Formula  Case  Method  Remark  Energy with respect to the mean of the two adjacent charge states (positive means this state is never stable) [eV]
amorphous InGaZnO4 (cooled at 3 K/ps)  O vacancy with one H 2.8 Å away (charge 0; as H on metal; the missing O was bonded to 1 Ga and 3 Zn; the metals nearest to the vacant site are Zn at 1.9 Å, In at 2.2 Å, Zn at 2.6 Å, Zn at 2.7 Å and Zn at 3.1 Å)  HSE06 hybrid DFT  not checked against measurements; a learned potential made the glass; it may ionize in a larger cell  1.43